First-principles data

crystal, symmetry, system, functional, frequency at 50% cumulative lattice thermal conductivity [1/cm], frequency at 90% cumulative lattice thermal conductivity [1/cm]
Mg6MnO8, Fm-3m, 600 K, r2SCAN+U, 125, 403
ZnO, P3m1, 300 K, r²SCAN, 73, 162
Li2Sn(OH)6·2H2O, P2_1/c, 300 K, r2SCAN+rVV10, 61, 157
tetragonal SrCuO2, -, 300 K, r²SCAN, 99, 254
MnSbO4, Cmmm, 600 K, r2SCAN+U, 116, 299
Ag2CdSiSe2S2, C2, 300 K, r²SCAN, 22, 89
Zn2Mn3O8, C2/m, 300 K, r2SCAN+U, 68, 220
HfB2O5, P2_1/c, 300 K, r²SCAN, 68, 245
SrEr2O4, Pnma, at 600 K, r²SCAN, 60, 151
ZnSeO3, Pbca, at 300 K, r²SCAN, 41, 109
Pb2O3, R-3, 600 K, r2SCAN+rVV10, 34, 125
xenotime HoPO4, -, 600 K, r²SCAN, 73, 174